DFT (PBEsol) run on HfFe2In (P4/mmm), on the lattice of TiFe2In finished: mean nearest-neighbour distance = 2.600 Å, average Hf-site bond length (14 nearest neighbors) = 2.772 Å
r2SCAN meta-GGA run on BaCa3Sr2 (P4/mmm, #123), under biaxial strain of +2% in the (100) plane, other dimensions fixed finished: mean nearest-neighbour distance = 4.079 Å, shortest Sr–X distance (X in the first shell) = 4.050 Å, distance from Sr to its farthest first-shell neighbor = 4.852 Å